| Crystal | Case | Method | Remark | Energetically favoured charge state with E_F at the top of the Al₀.₂₅Ga₀.₇₅N valence band [e] | Stable charge state at the CBM of Al₀.₂₅Ga₀.₇₅N [e] |
|---|---|---|---|---|---|
| N substituting for O near the SiO₂/Al₀.₂₅Ga₀.₇₅N interfaces on both polar faces | 5.6 Å inside a-SiO₂, from interface 1, the metal face (0001) of Al₀.₂₅Ga₀.₇₅N against SiO₂, at a 2-fold Si-coordinated site | DFT (r2SCAN) | one site in one model; shallow levels aren't counted | 0.00 | -1 |
| an N vacancy near the interface of Si3N4 on the polar faces of Al0.25Ga0.75N | 1.4 Å into the Al0.25Ga0.75N from interface 1, the metal face, (0001), of Al0.25Ga0.75N against Si3N4, at a site bonded to 4 Ga | TASK | one site in one model; shallow levels aren't counted | 3 | -1 |
| N on O's site near the interface of Al2O3 on Al0.25Ga0.75N(0001) | 4.7 Å into the amorphous Al2O3 from interface 1, the Ga face, (0001), of Al0.25Ga0.75N against Al2O3, at a site bonded to 3 Al | TASK | one site in one model; shallow levels aren't counted; includes a wider rearrangement of the stack | 2 | -1 |